First-principles data

crystal; space group; system; method; HSE06 rms displacement of Sr along one axis at 0 K [Å]; HSE06 rms displacement of Sr along one axis at 298 K [Å]
SrCu3O4; Pm-3n; element: Sr; harmonic phonons in HSE06 (with PBEsol+U's Born charges); 0.0339; 0.06
SrPd3O4; Pm-3n; element: Sr; harmonic phonons in HSE06 (as a correction to r2SCAN's); 0.0356; 0.065
SrScO(BO3); Pnma; element: Sr; harmonic phonons in HSE06 (as a correction to r2SCAN's); 0.0388; 0.078